Calculated properties

1T-ZrS₂ was studied in r2SCAN+rVV10, where its Zr 4d electron count per atom (filled states) equals 2.6, its S 3p electron count per atom (filled states) equals 4.6 and its barycentre of the filled part of the S 3p band referenced to the valence band edge Ev equals -2.39 eV.

Within r²SCAN, Cs2TlTiOF5 (space group I4mm) is found to have a Cs 5p electron count per atom (filled states) of 5.9, a barycentre of the filled part of the Cs 5p band referenced to the valence band edge Ev of -6.53 eV, a Tl 6s electron count per atom (filled states) of 1.8, a barycentre of the filled part of the Tl 6s band referenced to the valence band edge Ev of -2.33 eV, a Tl 6p electron count per atom (filled states) of 0.5 and a barycentre of the filled part of the Tl 6p band referenced to the valence band edge Ev of -4.03 eV.

Within r²SCAN, ScZr₃C₄ (space group P2/c, #13) is found to have a Sc 3d electron count per atom (filled states) of 1.7, a Zr 4d electron count per atom (filled states) of 2.7, a C 2p electron count per atom (filled states) of 3.3 and a carbon 2p band centre (filled states only, Fermi level at zero) of -1.92 eV.

HgC₄N₂H₄Cl₂ (space group Imma, #74) was studied in r2SCAN+rVV10, where its H 1s electron count per atom (filled states) equals 0.7, its barycentre of the filled part of the H 1s band referenced to the valence band edge Ev equals -6.16 eV, its Cl 3p electron count per atom (filled states) equals 5.7 and its barycentre of the filled part of the Cl 3p band referenced to the valence band edge Ev equals -1.43 eV.

Y₂NiGa₁₀ (space group I4/mmm, #139) was studied in r²SCAN, where its Y 4d electron count per atom (filled states) equals 2.0, its yttrium 4d band centre (filled states only, Fermi level at zero) equals -3.02 eV, its Ni 3d electron count per atom (filled states) equals 8.9, its nickel 3d band centre (filled states only, Fermi level at zero) equals -2.52 eV, its Ga 4s electron count per atom (filled states) equals 1.0 and its gallium 4s band centre (filled states only, Fermi level at zero) equals -7.33 eV.

Cs₂MnPdBr₆ (space group Fm-3m, #225) was studied in r2SCAN+U+rVV10, where its Br 4p electron count per atom (filled states) equals 5.6 and its barycentre of the filled part of the Br 4p band referenced to the valence band edge Ev equals -1.89 eV.

La₂Cu₃AuGa₄ (space group P-4m2, #115) was studied in r²SCAN, where its La 5d electron count per atom (filled states) equals 2.2, its lanthanum 5d band centre (filled states only, Fermi level at zero) equals -2.31 eV, its La 4f electron count per atom (filled states) equals 0.2, its lanthanum 4f band centre (filled states only, Fermi level at zero) equals -1.75 eV, its Cu 3d electron count per atom (filled states) equals 9.7 and its copper 3d band centre (filled states only, Fermi level at zero) equals -3.19 eV.

Within r2SCAN+rVV10, Na3Ba3SbAs2 (space group P-62m) is found to have a Ba 5p electron count per atom (filled states) of 6.0, a barycentre of the filled part of the Ba 5p band referenced to the valence band edge Ev of -13.36 eV, a Sb 5s electron count per atom (filled states) of 1.7, a barycentre of the filled part of the Sb 5s band referenced to the valence band edge Ev of -8.10 eV, a Sb 5p electron count per atom (filled states) of 4.8 and a barycentre of the filled part of the Sb 5p band referenced to the valence band edge Ev of -1.24 eV.

Within r2SCAN+U, CuCm2O4 (space group I4/mmm) is found to have a Cu 3d electron count per atom (filled states) of 9.3, a copper 3d band centre (filled states only, Fermi level at zero) of -4.65 eV, a number of electrons in occupied 6d states per curium atom of 1.2, a mean energy of the occupied curium 6d states measured from EF of -3.72 eV, a number of electrons in occupied 5f states per curium atom of 7.1 and a mean energy of the occupied curium 5f states measured from EF of -1.33 eV.

C₂H₄N₈O₆ (space group P-1, #2) was studied in r2SCAN+rVV10, where its N 2p electron count per atom (filled states) equals 2.9 and its barycentre of the filled part of the N 2p band referenced to the valence band edge Ev equals -4.67 eV.

Fr₃Lu(PO₄)₂ (space group P-3m1, #164) was studied in r²SCAN, where its Lu 5d electron count per atom (filled states) equals 1.2, its barycentre of the filled part of the Lu 5d band referenced to the valence band edge Ev equals -3.63 eV, its Lu 4f electron count per atom (filled states) equals 14, its barycentre of the filled part of the Lu 4f band referenced to the valence band edge Ev equals -1.92 eV, its P 3p electron count per atom (filled states) equals 1.1 and its barycentre of the filled part of the P 3p band referenced to the valence band edge Ev equals -4.75 eV.

Within r²SCAN, Bi₆Cr₂O₁₅ (space group Ccc2, #37) is found to have an O 2p electron count per atom (filled states) of 4.8 and a barycentre of the filled part of the O 2p band referenced to the valence band edge Ev of -2.22 eV.

Y₃CuSnS₇ (space group P6₃, #173) was studied in r²SCAN, where its S 3p electron count per atom (filled states) equals 4.7 and its barycentre of the filled part of the S 3p band referenced to the valence band edge Ev equals -2.66 eV.

Within r²SCAN, SrRh₆Sn₃Sb (space group P-6m2, #187) is found to have a Rh 4d electron count per atom (filled states) of 8.5, a rhodium 4d band centre (filled states only, Fermi level at zero) of -2.26 eV, a Sn 5s electron count per atom (filled states) of 1.4, a tin 5s band centre (filled states only, Fermi level at zero) of -7.89 eV, a Sn 5p electron count per atom (filled states) of 2.7 and a tin 5p band centre (filled states only, Fermi level at zero) of -3.33 eV.

Within r2SCAN+rVV10, Ba₂CuAg₃Sb₄ (space group P-4m2, #115) is found to have a Ba 5p electron count per atom (filled states) of 6.0, a barium 5p band centre (filled states only, Fermi level at zero) of -13.74 eV, a Cu 3d electron count per atom (filled states) of 9.8, a copper 3d band centre (filled states only, Fermi level at zero) of -2.54 eV, an Ag 4d electron count per atom (filled states) of 9.8 and a silver 4d band centre (filled states only, Fermi level at zero) of -5.12 eV.

Tl₂SrThCl₈ (space group Pmmm, #47) was studied in r2SCAN+rVV10, where its Cl 3p electron count per atom (filled states) equals 5.5 and its barycentre of the filled part of the Cl 3p band referenced to the valence band edge Ev equals -2.24 eV.

NiPd₄Ag (space group P4/mmm, #123) was studied in r²SCAN, where its Ni 3d electron count per atom (filled states) equals 8.7, its nickel 3d band centre (filled states only, Fermi level at zero) equals -2.15 eV, its Pd 4d electron count per atom (filled states) equals 9.4, its palladium 4d band centre (filled states only, Fermi level at zero) equals -2.53 eV, its Ag 4d electron count per atom (filled states) equals 9.8 and its silver 4d band centre (filled states only, Fermi level at zero) equals -4.32 eV.

C18H17FO2S (space group P-1) was studied in r2SCAN+rVV10, where its S 3p electron count per atom (filled states) equals 2.8, its barycentre of the filled part of the S 3p band referenced to the valence band edge Ev equals -5.17 eV, its F 2p electron count per atom (filled states) equals 5.3 and its barycentre of the filled part of the F 2p band referenced to the valence band edge Ev equals -6.11 eV.

Within r²SCAN, SrPdPt2Ga2 (space group P-3m1) is found to have a Pd 4d electron count per atom (filled states) of 9.3, a palladium 4d band centre (filled states only, Fermi level at zero) of -2.88 eV, a Pt 5d electron count per atom (filled states) of 9.1, a platinum 5d band centre (filled states only, Fermi level at zero) of -3.30 eV, a Ga 4s electron count per atom (filled states) of 1.3 and a gallium 4s band centre (filled states only, Fermi level at zero) of -6.72 eV.

Fe₉(PO₄)₈ (space group P-1, #2) was studied in r2SCAN+U, where its Fe 3d electron count per atom (filled states) equals 5.8, its barycentre of the filled part of the Fe 3d band referenced to the valence band edge Ev equals -5.96 eV, its P 3p electron count per atom (filled states) equals 1.0, its barycentre of the filled part of the P 3p band referenced to the valence band edge Ev equals -6.64 eV, its O 2p electron count per atom (filled states) equals 5.1 and its barycentre of the filled part of the O 2p band referenced to the valence band edge Ev equals -4.50 eV.

Within r2SCAN+rVV10, K2H2Po (space group C2/c) is found to have a K 3p electron count per atom (filled states) of 6.0, a barycentre of the filled part of the K 3p band referenced to the valence band edge Ev of -13.66 eV, a H 1s electron count per atom (filled states) of 1.0, a barycentre of the filled part of the H 1s band referenced to the valence band edge Ev of -6.82 eV, a Po 6p electron count per atom (filled states) of 5.3 and a barycentre of the filled part of the Po 6p band referenced to the valence band edge Ev of -0.23 eV.

ErMoB₃ (space group P2₁/m, #11) was studied in r²SCAN, where its Er 5d electron count per atom (filled states) equals 2.1, its erbium 5d band centre (filled states only, Fermi level at zero) equals -3.10 eV, its Mo 4d electron count per atom (filled states) equals 5.1, its molybdenum 4d band centre (filled states only, Fermi level at zero) equals -3.36 eV, its B 2p electron count per atom (filled states) equals 2.4 and its boron 2p band centre (filled states only, Fermi level at zero) equals -4.74 eV.

LaPdSn (space group P-62m, #189) was studied in r²SCAN, where its Sn 5s electron count per atom (filled states) equals 1.4, its tin 5s band centre (filled states only, Fermi level at zero) equals -7.63 eV, its Sn 5p electron count per atom (filled states) equals 2.7 and its tin 5p band centre (filled states only, Fermi level at zero) equals -2.66 eV.

Within r2SCAN+rVV10, Rb2CdGaSb2 (space group Ibam) is found to have a Rb 4p electron count per atom (filled states) of 6.0, a rubidium 4p band centre (filled states only, Fermi level at zero) of -12.79 eV, a Cd 4d electron count per atom (filled states) of 10, a cadmium 4d band centre (filled states only, Fermi level at zero) of -9.36 eV, a Ga 4s electron count per atom (filled states) of 1.5 and a gallium 4s band centre (filled states only, Fermi level at zero) of -5.75 eV.

Cs₂HgTe₂ (space group I4/mmm, #139) was studied in r2SCAN+rVV10, where its Cs 5p electron count per atom (filled states) equals 6.0, its barycentre of the filled part of the Cs 5p band referenced to the valence band edge Ev equals -8.32 eV, its Hg 5d electron count per atom (filled states) equals 9.9, its barycentre of the filled part of the Hg 5d band referenced to the valence band edge Ev equals -6.77 eV, its Te 5s electron count per atom (filled states) equals 1.9 and its barycentre of the filled part of the Te 5s band referenced to the valence band edge Ev equals -9.91 eV.

Within r²SCAN, Co3Si7 (space group Im-3m) is found to have a Co 3d electron count per atom (filled states) of 8.1, a barycentre of the filled part of the Co 3d band referenced to the valence band edge Ev of -3.04 eV, a Si 3p electron count per atom (filled states) of 2.7 and a barycentre of the filled part of the Si 3p band referenced to the valence band edge Ev of -5.07 eV.

Ca5MnBr12 (space group C2/m) was studied in r2SCAN+U+rVV10, where its Mn 3d electron count per atom (filled states) equals 5.2, its barycentre of the filled part of the Mn 3d band referenced to the valence band edge Ev equals -2.97 eV, its Br 4p electron count per atom (filled states) equals 5.7 and its barycentre of the filled part of the Br 4p band referenced to the valence band edge Ev equals -1.58 eV.

Within r²SCAN, Ti2VC2 (space group C2/m) is found to have a Ti 3d electron count per atom (filled states) of 2.8, a titanium 3d band centre (filled states only, Fermi level at zero) of -2.59 eV, a V 3d electron count per atom (filled states) of 3.8, a vanadium 3d band centre (filled states only, Fermi level at zero) of -2.09 eV, a C 2p electron count per atom (filled states) of 3.4 and a carbon 2p band centre (filled states only, Fermi level at zero) of -3.54 eV.

Within r²SCAN, Sr₂NiHfS₅ (space group Cmc2₁, #36) is found to have a Ni 3d electron count per atom (filled states) of 8.4, a barycentre of the filled part of the Ni 3d band referenced to the valence band edge Ev of -3.00 eV, a Hf 5d electron count per atom (filled states) of 2.6, a S 3p electron count per atom (filled states) of 5.0 and a barycentre of the filled part of the S 3p band referenced to the valence band edge Ev of -3.10 eV.

YPt₂GaGe (space group P4/nmm, #129) was studied in r²SCAN, where its Y 4d electron count per atom (filled states) equals 2.0, its yttrium 4d band centre (filled states only, Fermi level at zero) equals -2.74 eV, its Pt 5d electron count per atom (filled states) equals 9.0, its platinum 5d band centre (filled states only, Fermi level at zero) equals -3.96 eV, its Ga 4s electron count per atom (filled states) equals 1.1 and its gallium 4s band centre (filled states only, Fermi level at zero) equals -7.07 eV.

Within r2SCAN+rVV10, C₄H₇AsO₂S₂ (space group Fdd2, #43) is found to have a C 2p electron count per atom (filled states) of 2.8, a barycentre of the filled part of the C 2p band referenced to the valence band edge Ev of -5.64 eV, a H 1s electron count per atom (filled states) of 0.6, a barycentre of the filled part of the H 1s band referenced to the valence band edge Ev of -5.85 eV, an As 4s electron count per atom (filled states) of 1.7 and a barycentre of the filled part of the As 4s band referenced to the valence band edge Ev of -9.18 eV.

CdFe₂I₂Br₆ (space group P-3, #147) was studied in r2SCAN+U+rVV10, where its Cd 4d electron count per atom (filled states) equals 10, its barycentre of the filled part of the Cd 4d band referenced to the valence band edge Ev equals -8.15 eV, its Fe 3d electron count per atom (filled states) equals 6.0, its barycentre of the filled part of the Fe 3d band referenced to the valence band edge Ev equals -5.84 eV, its I 5p electron count per atom (filled states) equals 5.3 and its barycentre of the filled part of the I 5p band referenced to the valence band edge Ev equals -1.33 eV.